Simulation summary

| Formula | Symmetry | System | Theory | Remark | Result |
|---|---|---|---|---|---|
| Fe2CoNiB4 | Pm | - | r²SCAN | - | near-Fermi-level density of states (DOS, window half-width ≈ 0.4 eV) 0.407 states/eV per atom; spin polarization around the Fermi energy -31.38 %; largest atomic spin magnetic moment 1.172 μB |
| Si4GeC | Pm, monoclinic | - | GGA-PBE | doubtful | near-Fermi-level density of states (DOS, window half-width ≈ 0.4 eV) 0.180 states/eV per atom |
| ZrSeTe | P-3m1, trigonal | - | PBE+D3(BJ) | - | near-Fermi-level density of states (DOS, window half-width ≈ 0.4 eV) 0.265 states/eV per atom |
| NiAg | P4/mmm | - | rSCAN | doubtful | near-Fermi-level density of states (DOS, window half-width ≈ 0.4 eV) 0.956 states/eV per atom; spin polarization around the Fermi energy -54.83 % |
| orthorhombic RuB2 | - | - | LDA | - | near-Fermi-level density of states (DOS, window half-width ≈ 0.4 eV) 0.258 states/eV per atom |
| Sn3CuO4 | P4mm, tetragonal | aluminum substitutional on tin (site 1 of 3), 1 in 12 | vdW-DF | - | near-Fermi-level density of states (DOS, window half-width ≈ 0.4 eV) 0.116 states/eV per atom |
| PdGa5 | I4/mcm | neutral N interstitial, 24-atom cell | GGA-PBEsol | doubtful | near-Fermi-level density of states (DOS, window half-width ≈ 0.4 eV) 0.265 states/eV per atom |
| CaAg2P2 | I4/mmm | neutral Ca-on-Ag antisite, 25-atom cell | GGA-PBE | - | near-Fermi-level density of states (DOS, window half-width ≈ 0.4 eV) 0.350 states/eV per atom |
| Ta3HfC4 | R-3m, rhombohedral | neutral hydrogen interstitial, under +3% of biaxial strain in the (111) plane, 32-atom cell | r2SCAN+SOC | - | near-Fermi-level density of states (DOS, window half-width ≈ 0.4 eV) 0.301 states/eV per atom |
| Heusler Ni2MnSn | Fm-3m | - | optB88-vdW | - | near-Fermi-level density of states (DOS, window half-width ≈ 0.4 eV) 0.657 states/eV per atom; spin polarization around the Fermi energy -26.24 %; largest atomic spin magnetic moment 3.387 μB |
| ordered Sn0.1Ge0.6Si0.3 | R3m, rhombohedral | neutral oxygen interstitial, 30-atom cell | GGA-PBE | doubtful: it relaxed to a cell whose proportions differ from the given one's by over 8% | near-Fermi-level density of states (DOS, window half-width ≈ 0.4 eV) 0.065 states/eV per atom |
| NbW2MoS8 | P3m1 | neutral S vacancy (site 7 of 8), 36-atom cell | r²SCAN | - | near-Fermi-level density of states (DOS, window half-width ≈ 0.4 eV) 0.231 states/eV per atom |
| Mo2WTaN4 | P3m1, trigonal | - | GGA-PBEsol | - | near-Fermi-level density of states (DOS, window half-width ≈ 0.4 eV) 0.319 states/eV per atom |
| ordered W0.75Mo0.25 | Cmmm, orthorhombic | chromium substitutional on molybdenum, 11.1% Cr | GGA-PBEsol | - | near-Fermi-level density of states (DOS, window half-width ≈ 0.4 eV) 0.539 states/eV per atom |
| tetragonal Ni2BaAs2 | - | phosphorus substitutional on arsenic, 25% P | PW91 | - | near-Fermi-level density of states (DOS, window half-width ≈ 0.4 eV) 0.689 states/eV per atom |
| Nb2VCN2 | P-6m2, hexagonal | antimony substitutional on vanadium, 1 in 4 | GGA-PBE | - | near-Fermi-level density of states (DOS, window half-width ≈ 0.4 eV) 0.449 states/eV per atom |